According to DFT (r2SCAN), Na replacing Al in Al7BN8 [Cm, monoclinic] (ordered alloy, Wyckoff position 4b, coordinated by 4 N at an average distance of 1.90 Å) (remark: this charge state isn't settled) has a Bader charge on Na for defect charge state q = +2 of 0.83 e, a Bader charge on Na for defect charge state q = +1 of 0.82 e and a Bader charge on Na for defect charge state q = -2 of 0.81 e.